Sc2RuAgC (space group P4/mmm, #123), Si atom occupying a C lattice site (Si_C), substitution level 1/6
functional: r²SCAN+rVV10
average DOS within approximately ±0.4 eV of the Fermi level: 0.519 states/eV per atom

Ag3SbSe3 (space group R-3, #148)
functional: GGA-PBEsol
theoretical largest energy gap near the Fermi level: 0.503 eV
theoretical energy of the lowest unoccupied state relative to the highest occupied state: 0.503 eV

BaCaMgAu2 (space group I-4m2), Cd substituting for Mg, 1 in 5
functional: GGA-PBEsol
average DOS within approximately ±0.4 eV of the Fermi level: 0.619 states/eV per atom

PbClBr (110) surface (space group Pnma, #62), thickness t = 7.8 Å
functional: HSE
mean nearest-neighbour (NN) spacing: 2.805 Å
film thickness (nucleus to nucleus): 7.635 Å
shortest nearest-neighbor distance: 2.615 Å

Sc6GeS5 (space group C2/m, #12)
functional: GGA-PBEsol
B_0: 103 GPa

In3GaAl2N6 (100) surface (space group C2, #5), thickness t = 9.9 Å
functional: rev-vdW-DF2
CBM depth below vacuum: 4.57 eV

Ga3AlN2P2 (space group R3m, #160)
functional: r²SCAN
formation energy per atom: -0.39 eV/atom

Sb4Se3Te3, sheet
functional: r²SCAN
cell parameter a: 4.166 Å
lattice parameter b: 7.219 Å
thickness t measured between outermost atomic centres: 7.155 Å

AuAg2Sn4 (space group C2/m, #12)
functional: r²SCAN
volume per atom: 23.5 A^3/atom

MgZrNi2 (110) surface (space group Fm-3m, #225), thickness t = 8.7 Å
functional: BEEF-vdW
average DOS within approximately ±0.2 eV of the Fermi level: 0.732 states/eV per atom

Sc2CuGa2 (010) surface (space group C2/m, #12), thickness t = 8.2 Å
functional: HISS
average DOS within approximately ±0.2 eV of the Fermi level: 0.433 states/eV per atom

InAlGa3Sb5 (space group Cm, #8)
functional: r²SCAN+D4
onset energy of strong light absorption (abs. coeff. 10/μm): 1.662 eV
reflectance at 589 nm: 42.53 %
refractive index at 589 nm: 4.178
refractive index at 193 nm: 0.805
absorption index k at 193 nm: 2.283

InAuAs2 (010) surface (space group C2/m, #12), thickness t = 5.5 Å
functional: r²SCAN
surface formation energy: 0.83 J/m²

In2Ga2AsSb3 (space group Pm, #6)
functional: PBE0
theoretical largest energy gap near the Fermi level: 0.474 eV
theoretical energy of the lowest unoccupied state relative to the highest occupied state: 0.474 eV

RbPO3 (space group P21/c), K substituting for Rb, 1 in 8
functional: r²SCAN-L
remark: doubtful: it includes the strain energy of another functional's geometry
ΔE_sub: 0.04 eV

SrO3 (100) surface (space group Aea2, #41), thickness t = 14.7 Å
functional: HSE
CBM depth below vacuum: 0.80 eV

titanite-type CaGe2O5 (space group C2/c), Au substituting for Ge (4-fold site), 1 in 8
functional: GGA-PBEsol
M_tot per cell: 1 Bohr magnetons
largest local spin magnetic moment μ_spin: 0.231 Bohr magnetons

BaZnIn3 (100) surface (space group I4mm, #107), thickness t = 7.1 Å
functional: GGA-PBEsol
E_vac − E_F: 3.65 eV

Zr6FeAl2 (space group P-62m, #189), neutral Fe on the Al site (Fe_Al), simulation box of 27 atoms
functional: AM05
average DOS within approximately ±0.4 eV of the Fermi level: 1.146 states/eV per atom

CaPtCuGa2 (100) surface (space group P4/nmm, #129), thickness t = 4.3 Å
functional: r²SCAN+SOC
remark: doubtful: it includes the strain energy of another functional's geometry
surface formation energy: 1.11 J/m²

ordered Cd0.6Hg0.4Se (space group Cm, #8), neutral Se interstitial (Se_i), simulation box of 30 atoms
functional: SCAN0
remark: doubtful
theoretical largest energy gap near the Fermi level: 1.276 eV
theoretical energy of the lowest unoccupied state relative to the highest occupied state: 1.276 eV

Chevrel-phase Mo3S4, Cl atom occupying a S lattice site (Cl_S) (3-fold site), substitution level 1/16
functional: GGA-PBEsol
ΔE_sub: -0.42 eV

Hf3Ta3NbC7 (space group P1), neutral Ta vacancy (site 3 of 3), 28-atom cell, from the pure elements
functional: GGA-PBEsol
remark: doubtful: it relaxed to a cell whose proportions differ from the given one's by over 8%
defect formation energy: 6.53 eV

ScFeCo2Sb2 (space group Pmn21, #31), Pt atom occupying a Fe lattice site (Pt_Fe), substitution level 1/4
functional: GGA-PBEsol
ΔE_sub: -0.05 eV

lithium chloride (LiCl), (110) slab, slab thickness of about 12 Å
functional: DFT-LDA
theoretical smallest valence-to-conduction band gap at the same k-point: 4.025 eV

W2B (space group I4/mcm)
functional: AM05
average DOS within approximately ±0.4 eV of the Fermi level: 0.545 states/eV per atom

Ba2Sr2Ca3 (space group P-1, #2)
functional: r²SCAN-L
theoretical E_g: 0.00 eV

WZnAl2 (space group I-4m2), neutral Zn-on-Al antisite (site 2 of 2), 36-atom cell
functional: HISS
average DOS within approximately ±0.4 eV of the Fermi level: 0.168 states/eV per atom

Cd2HgTe3, (100) film, about 14 Å thick ({11-20} on the underlying hexagonal axes), with Se for the outermost Te
functional: HISS
theoretical E_g: 1.94 eV

HfSn2PtS8 (space group P3m1), neutral Sn-on-S antisite (site 7 of 8), 36-atom cell
functional: r²SCAN+rVV10
average outward breathing displacement of the defect's nearest neighbours: 0.087 Å
largest displacement of a host atom: 0.718 Å

EuAgSeF (101) surface (space group P4/nmm, #129), thickness t = 11.1 Å
functional: HISS
remark: doubtful
CBM depth below vacuum: 3.59 eV

Ba2CuGeSi2 (space group Fmmm, #69), neutral missing Si atom (v_Si), 24-site supercell, all Δμ = 0 relative to the elemental phases
functional: PET-OMAD-S (machine-learned potential)
defect formation energy: 1.86 eV